[r²SCAN] h-BN (P63/mmc), N on B's site, at the measured lattice, charge +2 (remark: such values missed their lab check, which had only other elements): initial-state chemical shift of the B 1s binding energy with respect to the defect-free host, averaged over 6 atoms located 2.5 Å from the center of the defect = 2.77 eV, initial-state chemical shift of the boron 1s binding energy for one atom 3.6 Å from the centre of the defect, referenced to the perfect lattice = 1.05 eV